Relaxed structures from a DFT study of these cases:
- a Ge dangling bond (backed by three Ge) with B in place of the Ge near the interface of HfO2 on Ge(001)
- a Ge dangling bond (backed by three Ge) near the interface of HfO2 on Ge(001)

They can include metastable forms and reference structures, such as a clean host or a free molecule. Learned potentials proposed many of the starting structures, and made any amorphous part.

A periodic cell (BGe87H3Hf37O86, charge -2), relaxed in r2SCAN:
214
Lattice="11.3521 0 0 0 11.3521 0 -0.0988 -0.4446 27.7928" pbc="T T T"
Ge 11.068 8.858 0.441
Ge 0.399 2.542 0.473
Ge 8.111 5.456 0.545
Ge 5.867 7.952 0.507
Ge 2.772 0.166 0.576
Ge 3.553 4.814 0.65
Ge 8.727 0.044 0.664
B 5.056 3.347 0.928
Ge 9.794 7.052 1.658
Ge 7.068 9.834 1.703
Ge 4.361 1.624 1.754
Ge 6.703 3.997 1.912
Ge 1.535 4.183 1.906
Ge 4.175 6.873 1.9
Ge 1.34 10.001 1.923
Ge 10.078 1.476 2.033
Ge 5.638 -0.021 3.118
Ge 11.297 5.644 3.12
Ge 2.771 8.446 3.207
Ge 8.486 8.464 3.225
Ge 8.411 2.809 3.27
Ge 2.798 2.677 3.38
Ge 5.674 5.651 3.415
Ge -0.003 -0.035 3.471
Ge 1.353 7.014 4.634
Ge 4.211 9.919 4.613
Ge 7.066 1.294 4.666
Ge 4.211 4.177 4.723
Ge 9.856 4.274 4.65
Ge 9.867 9.847 4.732
Ge 7.071 7.121 4.759
Ge 1.389 1.384 4.877
Ge 8.457 -0.079 6.13
Ge 5.653 2.744 6.098
Ge 11.25 2.834 6.145
Ge 2.774 5.605 6.089
Ge 8.48 5.678 6.143
Ge 11.309 8.418 6.101
Ge 5.618 8.529 6.117
Ge 2.827 -0.08 6.174
Ge 7.059 4.189 7.521
Ge 4.18 7.052 7.504
Ge 1.374 9.829 7.536
Ge 4.263 1.355 7.579
Ge 9.849 1.375 7.55
Ge 1.366 4.232 7.558
Ge 9.912 7.046 7.591
Ge 7.042 9.899 7.579
Ge 11.296 -0.081 8.924
Ge 5.602 5.608 8.91
Ge 5.658 -0.051 9.026
Ge 2.808 2.79 8.951
Ge 8.462 2.808 8.994
Ge -0.029 5.625 9.011
Ge 2.762 8.416 8.982
Ge 8.492 8.495 8.986
Ge 1.374 1.334 10.315
Ge 7.037 7.029 10.307
Ge 7.074 1.385 10.432
Ge 4.199 4.226 10.414
Ge 9.934 4.182 10.422
Ge 4.194 9.843 10.366
Ge 1.338 7.047 10.474
Ge 9.92 9.901 10.465
Ge 2.765 -0.075 11.741
Ge 8.496 5.683 11.729
Ge 5.601 8.392 11.745
Ge 0.003 2.687 11.811
Ge 5.636 2.782 11.817
Ge 8.546 0.04 11.876
Ge 2.713 5.582 11.87
Ge -0.032 8.48 11.961
Ge 7.246 4.108 13.12
Ge 7.023 9.915 13.067
Ge 4.12 1.372 13.166
Ge 4.172 6.982 13.229
Ge 1.3 4.143 13.307
Ge 9.86 7.011 13.336
Ge 1.447 9.94 13.343
Ge 10.016 1.349 13.424
Ge 5.869 5.643 14.313
Ge 5.476 -0.173 14.431
Ge 10.78 5.103 14.526
Ge 8.163 8.372 14.549
Ge 9.079 3.301 14.592
Ge 3.161 8.741 14.62
Ge 2.588 2.538 14.697
O 6.744 7.22 14.725
Ge 0.23 0.082 14.928
O 4.371 9.992 15.246
H 6.282 0.495 15.565
O 1.446 1.34 15.559
O 5.828 5.188 16.03
H 11.228 5.365 15.951
O 3.517 2.823 16.136
O 2.58 8.434 16.225
O 8.653 3.013 16.293
O 7.966 8.8 16.269
O 2.987 5.602 16.366
O 10.86 10.779 16.367
O 8.447 5.915 16.7
Hf 6.562 7.095 16.875
O 0.013 7.89 17.027
O 4.925 8.021 17.231
O 4.299 0.519 17.355
Hf 1.826 6.882 17.434
O 8.079 0.479 17.516
O 5.76 2.995 17.512
Hf 7.47 4.155 17.497
O 2.061 10.625 17.531
Hf 3.966 4.372 17.559
Hf 3.998 9.777 17.571
Hf 2.4 1.288 17.728
O 0.25 5.623 17.933
Hf 6.189 1.068 17.965
O 2.175 3.309 18.124
Hf 0.235 9.69 18.055
Hf 9.818 6.684 18.206
Hf 8.157 9.797 18.168
O 6.09 10.252 18.167
O 5.827 5.585 18.385
O 7.579 7.687 18.546
O 0.473 1.179 18.593
Hf 9.717 1.527 18.557
O 9.839 8.592 18.816
O 2.797 5.652 18.904
O 1.88 8.308 18.896
O 9.838 10.871 18.905
O 8.016 2.696 18.994
O 10.441 3.46 18.985
O 8.313 5.234 18.997
Hf 0.886 4.253 19.313
O 3.943 9.87 19.59
O 2.861 1.097 19.763
O 5.741 0.933 19.866
O 4.238 3.728 19.862
Hf 6.768 6.413 19.956
O 7.716 10.149 20.14
O 0.613 10.191 20.06
O 10.237 6.119 20.196
Hf 9.06 4.016 20.505
O 5.938 8.131 20.524
O 10.059 1.385 20.638
Hf 5.725 10.209 20.611
Hf 0.979 0.829 20.686
O 1.235 2.85 20.838
Hf 2.413 9.075 20.767
Hf 4.419 2.055 20.897
Hf 3.406 5.404 20.861
O 1.258 5.423 21.032
Hf 9.532 10.381 21.006
O 3.339 7.328 21.346
O 7.834 5.419 21.37
O 5.36 5.755 21.501
O 10.47 3.966 21.941
O 9.525 8.561 21.917
Hf 11.009 6.683 21.973
O 2.014 10.817 22.008
O 8.071 3.009 22.082
O 0.888 8.29 22.142
O 4.168 9.518 22.054
O 5.424 0.292 22.235
O 10.906 -0.155 22.366
O 8.357 0.13 22.364
Hf 5.161 7.737 22.431
O 3.215 1.719 22.483
O 5.36 3.092 22.474
O 3.062 4.335 22.526
Hf 1.038 3.859 22.655
O 6.745 9.206 22.722
Hf 9.665 1.837 22.778
Hf 6.747 4.481 22.811
Hf 3.645 -0.155 23.324
O 0.349 2.033 23.413
O 9.58 6.418 23.399
O 6.791 6.7 23.393
Hf 0.597 9.85 23.463
O 0.713 5.691 23.567
Hf 8.394 8.174 23.66
Hf 6.802 -0.205 23.763
Hf 3.895 3.151 23.976
O 4.601 7.456 24.342
O 2.437 9.806 24.306
O 9.55 3.375 24.438
O 10.334 9.04 24.45
O 9.26 0.95 24.615
O 4.963 4.72 24.635
O 5.015 10.401 24.628
O 6.697 1.626 24.737
O 1.915 3.631 24.664
O 7.412 4.537 24.752
O 3.129 1.332 24.914
O 7.975 9.859 24.896
O 0.29 -0.164 25.132
Hf 9.406 5.347 25.117
Hf 1.155 1.684 25.276
Hf 6.112 6.295 25.317
Hf 1.529 5.643 25.513
O 8.157 6.982 25.48
Hf 3.679 8.837 25.596
Hf 9.713 10.616 25.606
Hf 8.238 2.424 25.657
O 2.237 7.447 25.772
O 11.065 5.656 26.197
O 11.164 2.47 26.617
O 5.275 7.839 26.642
O 8.646 4.106 26.944
O 2.772 4.791 26.883
H 0.243 8.038 26.899
O 8.495 0.591 26.97
O 3.344 9.972 27.208
O 1.555 0.929 27.541
O 6.686 6.051 27.578
O 9.846 9.794 27.589

A periodic cell (BGe87H3Hf37O86, charge -2), relaxed in r2SCAN:
214
Lattice="11.3521 0 0 0 11.3521 0 -0.0988 -0.4446 27.7928" pbc="T T T"
Ge 0.405 2.533 0.458
Ge 8.111 5.448 0.549
Ge 5.873 7.949 0.508
Ge 11.077 8.844 0.454
Ge 2.774 0.167 0.571
Ge 3.562 4.805 0.641
Ge 8.738 0.034 0.671
B 5.063 3.34 0.933
Ge 9.794 7.045 1.665
Ge 7.073 9.829 1.706
Ge 4.36 1.619 1.759
Ge 6.707 3.989 1.917
Ge 1.537 4.181 1.893
Ge 4.175 6.869 1.893
Ge 1.349 9.998 1.923
Ge 10.087 1.475 2.032
Ge 5.642 -0.024 3.119
Ge 11.302 5.638 3.119
Ge 2.778 8.443 3.208
Ge 8.488 8.461 3.229
Ge 8.417 2.805 3.273
Ge 2.797 2.68 3.378
Ge 5.675 5.65 3.412
Ge 0.004 -0.037 3.471
Ge 1.357 7.013 4.632
Ge 4.216 9.918 4.615
Ge 7.069 1.293 4.667
Ge 4.211 4.177 4.722
Ge 9.861 4.273 4.652
Ge 9.87 9.847 4.732
Ge 7.07 7.119 4.76
Ge 1.392 1.384 4.877
Ge 8.461 -0.078 6.131
Ge 5.656 2.748 6.097
Ge 11.256 2.836 6.148
Ge 2.777 5.608 6.09
Ge 8.485 5.68 6.143
Ge 11.314 8.419 6.1
Ge 5.624 8.532 6.12
Ge 2.833 -0.076 6.175
Ge 7.062 4.192 7.521
Ge 4.183 7.056 7.505
Ge 1.379 9.833 7.535
Ge 4.268 1.36 7.58
Ge 9.852 1.379 7.55
Ge 1.37 4.237 7.561
Ge 9.915 7.05 7.591
Ge 7.048 9.903 7.583
Ge 11.302 -0.074 8.922
Ge 5.608 5.615 8.91
Ge 5.664 -0.043 9.028
Ge 2.816 2.798 8.953
Ge 8.466 2.814 8.995
Ge -0.026 5.632 9.012
Ge 2.767 8.422 8.982
Ge 8.499 8.501 8.989
Ge 1.378 1.344 10.313
Ge 7.042 7.036 10.309
Ge 7.079 1.395 10.436
Ge 4.207 4.236 10.416
Ge 9.936 4.19 10.424
Ge 4.198 9.851 10.365
Ge 1.341 7.056 10.475
Ge 9.927 9.911 10.466
Ge 2.77 -0.064 11.738
Ge 8.498 5.69 11.734
Ge 5.608 8.405 11.744
Ge 0.01 2.699 11.81
Ge 5.645 2.795 11.823
Ge 8.555 0.052 11.878
Ge 2.72 5.595 11.869
Ge -0.024 8.493 11.963
Ge 7.249 4.123 13.137
Ge 7.029 9.929 13.068
Ge 4.125 1.384 13.163
Ge 4.175 7.001 13.227
Ge 1.308 4.157 13.304
Ge 9.864 7.023 13.334
Ge 1.452 9.96 13.345
Ge 10.024 1.367 13.426
Ge 5.867 5.666 14.319
Ge 5.484 -0.155 14.43
Ge 10.791 5.119 14.523
Ge 9.092 3.317 14.602
Ge 8.171 8.387 14.551
Ge 3.17 8.765 14.616
Ge 2.6 2.557 14.694
O 6.747 7.24 14.734
Ge 0.241 0.11 14.933
O 4.383 10.01 15.251
H 6.288 0.518 15.562
O 1.46 1.364 15.566
H 11.241 5.386 15.947
O 5.815 5.215 16.037
O 3.549 2.856 16.115
O 2.582 8.461 16.219
O 8.687 3.029 16.308
O 2.992 5.629 16.344
O 7.987 8.817 16.273
O 10.867 10.813 16.374
O 8.447 5.931 16.699
Hf 6.571 7.114 16.882
O 0.009 7.93 17.046
O 4.929 8.036 17.242
O 4.306 0.541 17.363
Hf 1.844 6.908 17.425
O 8.084 0.505 17.513
O 5.784 3.016 17.504
Hf 7.495 4.174 17.508
Hf 3.989 4.402 17.53
O 2.07 10.648 17.535
Hf 4.005 9.794 17.577
Hf 2.408 1.309 17.746
O 0.271 5.651 17.904
Hf 6.196 1.091 17.966
O 2.194 3.334 18.107
Hf 0.246 9.73 18.061
Hf 9.836 6.736 18.197
Hf 8.163 9.832 18.163
O 6.1 10.27 18.166
O 5.856 5.604 18.391
O 7.607 7.707 18.544
O 0.484 1.195 18.607
Hf 9.725 1.563 18.561
O 2.833 5.679 18.879
O 1.902 8.336 18.89
O 9.849 8.643 18.856
O 9.842 10.915 18.913
O 8.036 2.72 18.999
O 10.466 3.496 18.969
O 8.341 5.253 19.004
Hf 0.912 4.293 19.292
O 3.953 9.892 19.595
O 2.863 1.12 19.776
O 4.256 3.735 19.85
O 5.754 0.948 19.869
Hf 6.802 6.432 19.961
O 10.278 6.181 20.143
O 0.607 10.209 20.069
O 7.729 10.163 20.14
Hf 9.116 4.053 20.508
O 5.959 8.145 20.526
Hf 5.735 10.22 20.612
Hf 0.976 0.857 20.706
O 10.084 1.472 20.658
O 1.222 2.882 20.824
Hf 3.438 5.416 20.841
Hf 2.42 9.076 20.769
Hf 4.434 2.071 20.897
O 1.319 5.453 21.002
Hf 9.566 10.303 20.98
O 3.368 7.34 21.332
O 7.873 5.443 21.377
O 5.392 5.761 21.496
O 10.528 4.243 21.929
O 9.513 8.515 21.91
Hf 11.008 6.632 21.968
O 2.015 10.822 22.014
O 8.139 3.032 22.079
O 0.888 8.281 22.123
O 4.179 9.523 22.055
O 5.439 0.29 22.244
O 10.895 -0.186 22.344
O 8.372 0.096 22.366
Hf 5.176 7.741 22.433
O 3.228 1.72 22.476
O 5.391 3.093 22.478
O 3.091 4.333 22.506
Hf 1.06 3.89 22.633
O 6.756 9.193 22.741
Hf 9.634 1.757 22.774
Hf 6.779 4.488 22.804
Hf 3.653 -0.156 23.323
O 0.333 2.041 23.347
O 9.609 6.417 23.44
O 6.801 6.691 23.402
Hf 0.612 9.828 23.45
O 0.798 5.73 23.563
Hf 8.406 8.154 23.681
Hf 6.806 -0.232 23.776
Hf 3.901 3.154 23.97
O 4.606 7.452 24.341
O 2.45 9.785 24.296
O 9.555 3.353 24.436
O 10.348 9.025 24.446
O 9.281 0.918 24.627
O 1.91 3.623 24.639
O 5.022 10.403 24.634
O 6.73 1.607 24.735
O 7.413 4.53 24.747
O 4.956 4.716 24.653
O 3.115 1.328 24.902
O 7.99 9.841 24.913
O 0.303 -0.171 25.107
Hf 9.406 5.326 25.133
Hf 1.138 1.687 25.233
Hf 6.112 6.285 25.322
Hf 1.548 5.644 25.508
O 8.16 6.967 25.496
Hf 3.686 8.83 25.603
Hf 9.735 10.588 25.614
Hf 8.263 2.4 25.667
O 2.253 7.444 25.812
O 11.082 5.632 26.186
O 11.159 2.449 26.6
O 5.288 7.838 26.641
O 8.648 4.095 26.948
O 2.789 4.756 26.865
H 0.244 8.016 26.91
O 8.51 0.576 26.975
O 3.357 9.978 27.206
O 1.556 0.921 27.53
O 6.685 6.041 27.583
O 9.859 9.781 27.599

A periodic cell (BGe87H3Hf37O86, charge -1, net moment 1 μB), relaxed in r2SCAN:
214
Lattice="11.3521 0 0 0 11.3521 0 -0.0988 -0.4446 27.7928" pbc="T T T"
Ge 11.07 8.857 0.424
Ge 0.407 2.535 0.471
Ge 8.122 5.487 0.539
Ge 5.871 7.965 0.504
Ge 2.77 0.164 0.58
Ge 8.739 0.046 0.654
Ge 3.527 4.845 0.655
B 5.037 3.364 0.99
Ge 9.805 7.059 1.657
Ge 7.069 9.847 1.699
Ge 4.322 1.616 1.817
Ge 6.743 4.04 1.934
Ge 1.529 4.175 1.919
Ge 4.188 6.883 1.911
Ge 1.341 9.99 1.912
Ge 10.086 1.477 2.027
Ge 5.645 -0.022 3.135
Ge 11.302 5.651 3.122
Ge 2.779 8.452 3.211
Ge 8.48 8.466 3.227
Ge 8.43 2.812 3.279
Ge 2.787 2.705 3.422
Ge 5.655 5.642 3.441
Ge 0.004 -0.038 3.464
Ge 1.361 7.021 4.635
Ge 4.227 9.909 4.622
Ge 7.078 1.3 4.669
Ge 9.88 4.271 4.654
Ge 9.874 9.847 4.731
Ge 4.21 4.179 4.773
Ge 7.082 7.103 4.755
Ge 1.399 1.364 4.88
Ge 8.466 -0.075 6.135
Ge 5.668 2.74 6.113
Ge 2.772 5.621 6.11
Ge 8.499 5.669 6.144
Ge 11.318 8.42 6.104
Ge 5.628 8.513 6.121
Ge 2.847 -0.089 6.181
Ge 11.276 2.834 6.151
Ge 7.073 4.19 7.524
Ge 4.189 7.053 7.519
Ge 1.385 9.827 7.541
Ge 4.275 1.349 7.584
Ge 9.868 1.371 7.554
Ge 1.38 4.232 7.57
Ge 9.922 7.045 7.592
Ge 7.061 9.89 7.577
Ge 11.311 -0.083 8.933
Ge 5.615 5.608 8.918
Ge 5.672 -0.064 9.02
Ge 2.825 2.791 8.96
Ge 8.482 2.807 8.987
Ge -0.023 5.625 9.012
Ge 2.773 8.42 8.989
Ge 8.506 8.492 8.995
Ge 1.386 1.337 10.319
Ge 7.048 7.029 10.313
Ge 7.092 1.377 10.416
Ge 4.216 4.225 10.421
Ge 9.945 4.183 10.423
Ge 4.208 9.843 10.369
Ge 1.348 7.046 10.471
Ge 9.934 9.899 10.47
Ge 2.78 -0.071 11.741
Ge 8.506 5.681 11.735
Ge 5.612 8.392 11.749
Ge 0.016 2.692 11.812
Ge 5.656 2.776 11.814
Ge 8.561 0.039 11.876
Ge 2.725 5.582 11.87
Ge -0.019 8.48 11.965
Ge 7.259 4.106 13.126
Ge 7.037 9.916 13.066
Ge 4.138 1.373 13.164
Ge 4.181 6.983 13.23
Ge 1.311 4.149 13.307
Ge 9.873 7.008 13.34
Ge 1.465 9.942 13.338
Ge 10.029 1.354 13.421
Ge 5.875 5.642 14.312
Ge 5.491 -0.171 14.432
Ge 10.793 5.104 14.534
Ge 8.17 8.365 14.544
Ge 9.093 3.301 14.6
Ge 3.173 8.743 14.622
Ge 2.607 2.548 14.689
O 6.75 7.219 14.717
Ge 0.249 0.089 14.917
O 4.383 9.995 15.239
O 1.465 1.347 15.538
H 6.299 0.498 15.561
O 5.83 5.193 16.027
H 11.24 5.366 15.959
O 3.535 2.839 16.123
O 2.583 8.447 16.223
O 8.675 3.014 16.3
O 7.983 8.804 16.258
O 2.993 5.616 16.361
O 10.876 10.787 16.35
O 8.453 5.92 16.691
Hf 6.568 7.101 16.872
O 0.016 7.902 17.026
O 4.934 8.033 17.22
O 4.31 0.526 17.343
Hf 1.832 6.894 17.433
O 8.084 0.489 17.507
O 5.771 3.006 17.51
Hf 7.481 4.163 17.495
O 2.07 10.637 17.53
Hf 3.976 4.387 17.553
Hf 4.007 9.787 17.572
Hf 2.412 1.298 17.727
O 0.257 5.635 17.931
Hf 6.197 1.078 17.96
Hf 0.244 9.702 18.05
O 2.188 3.321 18.114
Hf 9.825 6.699 18.204
Hf 8.166 9.808 18.161
O 6.1 10.26 18.169
O 5.837 5.597 18.379
Hf 9.727 1.54 18.543
O 7.589 7.697 18.537
O 0.485 1.193 18.586
O 9.848 8.605 18.825
O 2.804 5.664 18.901
O 1.888 8.324 18.892
O 9.851 10.884 18.881
O 8.028 2.707 18.992
O 10.453 3.471 18.982
O 8.322 5.245 18.991
Hf 0.899 4.263 19.307
O 3.955 9.883 19.588
O 2.873 1.11 19.757
O 5.751 0.945 19.861
O 4.247 3.743 19.86
Hf 6.778 6.424 19.952
O 0.611 10.204 20.061
O 7.734 10.165 20.134
O 10.243 6.132 20.192
Hf 9.069 4.025 20.497
O 5.954 8.145 20.521
O 10.073 1.387 20.626
Hf 5.741 10.223 20.604
Hf 0.991 0.844 20.679
O 1.25 2.865 20.834
Hf 2.424 9.089 20.762
Hf 4.431 2.07 20.893
Hf 3.414 5.419 20.857
O 1.263 5.437 21.029
Hf 9.556 10.388 20.988
O 3.35 7.344 21.34
O 7.845 5.429 21.365
O 5.37 5.769 21.496
O 10.477 3.963 21.933
O 9.541 8.572 21.912
Hf 11.015 6.707 21.962
O 2.025 10.831 22.002
O 8.081 3.016 22.08
O 0.903 8.306 22.139
O 4.179 9.533 22.051
O 5.437 0.308 22.232
O 10.916 -0.142 22.363
O 8.372 0.138 22.36
Hf 5.171 7.751 22.424
O 3.228 1.733 22.479
O 5.368 3.11 22.475
O 3.068 4.359 22.529
Hf 1.042 3.877 22.648
O 6.757 9.219 22.72
Hf 9.681 1.841 22.761
Hf 6.765 4.49 22.805
Hf 3.658 -0.14 23.316
O 0.366 2.042 23.402
O 9.583 6.433 23.389
O 6.799 6.71 23.39
Hf 0.61 9.866 23.457
O 0.709 5.71 23.565
Hf 8.402 8.192 23.652
Hf 6.816 -0.188 23.754
Hf 3.898 3.171 23.97
O 4.614 7.477 24.342
O 2.448 9.826 24.307
O 9.578 3.396 24.436
O 10.346 9.053 24.445
O 9.283 0.966 24.61
O 5.025 10.418 24.627
O 6.72 1.638 24.744
O 1.916 3.653 24.663
O 7.431 4.545 24.749
O 4.97 4.728 24.66
O 3.134 1.355 24.913
O 7.986 9.875 24.892
O 0.304 -0.151 25.131
Hf 9.42 5.369 25.101
Hf 1.161 1.702 25.261
Hf 6.12 6.31 25.308
Hf 1.53 5.665 25.501
O 8.165 6.995 25.479
Hf 8.266 2.444 25.642
Hf 3.692 8.858 25.59
Hf 9.726 10.629 25.596
O 2.247 7.466 25.773
O 11.071 5.676 26.198
O 11.175 2.478 26.623
O 5.276 7.846 26.645
O 2.769 4.805 26.886
H 0.253 8.035 26.888
O 8.505 0.601 26.971
O 8.648 4.111 26.962
O 3.383 9.99 27.223
O 1.568 0.932 27.548
O 6.69 6.063 27.582
O 9.853 9.794 27.584

A periodic cell (BGe87H3Hf37O86), relaxed in r2SCAN:
214
Lattice="11.3521 0 0 0 11.3521 0 -0.0988 -0.4446 27.7928" pbc="T T T"
Ge 11.057 8.839 0.393
Ge 0.387 2.515 0.462
Ge 8.118 5.505 0.526
Ge 5.873 7.976 0.492
Ge 8.737 0.036 0.641
Ge 2.727 0.134 0.572
Ge 3.458 4.899 0.677
B 4.971 3.386 1.193
Ge 9.806 7.052 1.659
Ge 7.072 9.842 1.698
Ge 4.298 1.562 1.848
Ge 1.488 4.161 1.92
Ge 4.19 6.909 1.91
Ge 1.32 9.955 1.91
Ge 10.08 1.459 2.026
Ge 6.777 4.036 1.953
Ge 11.288 5.645 3.134
Ge 5.657 -0.048 3.156
Ge 2.769 8.446 3.222
Ge 8.478 8.458 3.224
Ge 8.442 2.786 3.299
Ge 2.78 2.747 3.44
Ge 0.001 -0.052 3.46
Ge 5.607 5.632 3.453
Ge 1.355 7.01 4.642
Ge 4.232 9.886 4.631
Ge 7.078 1.285 4.683
Ge 9.888 4.252 4.665
Ge 7.098 7.071 4.744
Ge 9.874 9.834 4.734
Ge 4.202 4.177 4.821
Ge 1.418 1.331 4.871
Ge 8.469 -0.091 6.143
Ge 5.673 2.724 6.13
Ge 11.298 2.814 6.146
Ge 2.758 5.623 6.136
Ge 11.316 8.409 6.11
Ge 5.633 8.477 6.115
Ge 8.505 5.646 6.151
Ge 2.861 11.242 6.189
Ge 7.077 4.178 7.534
Ge 4.193 7.043 7.533
Ge 1.386 9.814 7.546
Ge 4.276 1.334 7.594
Ge 9.881 1.352 7.552
Ge 1.38 4.215 7.583
Ge 9.923 7.033 7.597
Ge 7.066 9.864 7.575
Ge 11.315 -0.098 8.94
Ge 5.617 5.595 8.928
Ge 5.677 -0.087 9.017
Ge 2.829 2.777 8.97
Ge 8.494 2.792 8.984
Ge -0.025 5.61 9.017
Ge 2.776 8.413 8.995
Ge 8.508 8.476 9.002
Ge 1.388 1.324 10.326
Ge 7.051 7.015 10.322
Ge 7.101 1.358 10.409
Ge 4.221 4.212 10.429
Ge 9.945 4.17 10.428
Ge 4.211 9.833 10.375
Ge 1.351 7.033 10.471
Ge 9.936 9.885 10.474
Ge 2.785 -0.08 11.745
Ge 8.509 5.668 11.742
Ge 0.018 2.682 11.814
Ge 5.666 2.761 11.812
Ge 5.613 8.38 11.754
Ge 8.565 0.026 11.877
Ge 2.727 5.572 11.873
Ge -0.015 8.466 11.966
Ge 7.264 4.091 13.131
Ge 7.038 9.905 13.065
Ge 4.145 1.366 13.163
Ge 4.181 6.973 13.235
Ge 1.311 4.141 13.307
Ge 9.878 6.997 13.345
Ge 1.468 9.929 13.335
Ge 10.032 1.345 13.42
Ge 5.878 5.632 14.309
Ge 5.493 -0.18 14.431
Ge 10.798 5.095 14.543
Ge 8.173 8.356 14.542
Ge 9.102 3.29 14.606
Ge 3.173 8.733 14.625
Ge 2.612 2.544 14.683
O 6.752 7.211 14.708
Ge 0.255 0.081 14.909
O 4.375 9.995 15.234
O 1.471 1.339 15.528
H 6.307 0.48 15.559
O 5.83 5.187 16.023
H 11.247 5.352 15.969
O 3.533 2.841 16.119
O 2.573 8.45 16.224
O 8.689 3.004 16.309
O 7.982 8.8 16.253
O 10.875 10.788 16.341
O 2.988 5.623 16.359
O 8.45 5.917 16.683
Hf 6.563 7.099 16.865
O -0.001 7.905 17.026
O 4.936 8.044 17.202
O 4.308 0.528 17.338
Hf 1.82 6.894 17.43
O 8.072 0.488 17.492
O 5.767 3.01 17.507
Hf 7.479 4.163 17.485
Hf 3.97 4.391 17.548
O 2.065 10.638 17.535
Hf 4.003 9.793 17.566
Hf 2.407 1.3 17.72
O 0.246 5.636 17.923
Hf 6.193 1.084 17.959
Hf 0.236 9.705 18.046
O 2.183 3.323 18.109
Hf 9.815 6.708 18.2
Hf 8.157 9.81 18.155
O 6.093 10.262 18.184
O 5.826 5.604 18.373
Hf 9.72 1.544 18.52
O 7.588 7.695 18.53
O 0.483 1.196 18.58
O 9.843 8.611 18.841
O 2.793 5.667 18.898
O 1.866 8.323 18.895
O 9.845 10.89 18.857
O 8.023 2.701 18.986
O 10.447 3.47 18.975
O 8.312 5.242 18.984
Hf 0.892 4.267 19.299
O 3.946 9.878 19.582
O 2.869 1.111 19.753
O 5.746 0.951 19.86
O 4.24 3.747 19.858
Hf 6.773 6.422 19.945
O 0.584 10.207 20.065
O 7.738 10.168 20.131
O 10.234 6.132 20.182
Hf 9.062 4.021 20.485
O 5.954 8.146 20.517
O 10.072 1.382 20.616
Hf 5.739 10.224 20.587
Hf 0.987 0.85 20.67
O 1.25 2.871 20.829
Hf 2.416 9.088 20.755
Hf 4.424 2.072 20.885
Hf 3.407 5.422 20.852
O 1.255 5.443 21.027
Hf 9.571 10.376 20.962
O 3.347 7.347 21.334
O 7.838 5.422 21.358
O 5.364 5.77 21.493
O 10.47 3.969 21.922
Hf 11.003 6.713 21.947
O 9.539 8.564 21.906
O 4.177 9.535 22.044
O 2.018 10.83 21.998
O 8.078 3.01 22.078
O 0.899 8.304 22.134
O 5.435 0.307 22.228
O 10.904 -0.148 22.36
O 8.371 0.132 22.356
Hf 5.167 7.753 22.414
O 3.227 1.733 22.478
O 5.361 3.113 22.474
O 3.058 4.367 22.53
Hf 1.03 3.884 22.637
Hf 9.677 1.825 22.738
O 6.755 9.216 22.722
Hf 6.765 4.485 22.797
Hf 3.656 -0.144 23.305
O 0.366 2.036 23.378
O 9.573 6.434 23.378
O 6.795 6.705 23.387
Hf 0.607 9.864 23.447
O 0.695 5.718 23.569
Hf 8.399 8.197 23.644
Hf 6.815 -0.188 23.739
Hf 3.888 3.174 23.959
O 4.609 7.478 24.338
O 2.444 9.82 24.305
O 9.596 3.405 24.433
O 10.342 9.05 24.441
O 9.295 0.971 24.604
O 5.016 10.416 24.625
O 6.728 1.635 24.749
O 1.898 3.658 24.657
O 7.44 4.539 24.748
O 4.97 4.72 24.672
O 3.121 1.363 24.913
O 7.984 9.878 24.888
O 0.305 -0.155 25.128
Hf 9.426 5.377 25.08
Hf 1.148 1.706 25.233
Hf 6.117 6.308 25.294
Hf 1.521 5.666 25.487
O 8.163 6.99 25.481
Hf 8.28 2.451 25.623
Hf 3.695 8.862 25.578
Hf 9.724 10.628 25.582
O 2.254 7.457 25.793
O 11.07 5.676 26.203
O 11.166 2.469 26.62
O 5.28 7.849 26.639
O 2.783 4.766 26.867
H 0.251 8.025 26.86
O 8.504 0.597 26.97
O 8.633 4.091 26.986
O 3.409 9.995 27.236
O 1.556 0.918 27.555
O 6.674 6.057 27.588
O 9.848 9.782 27.576
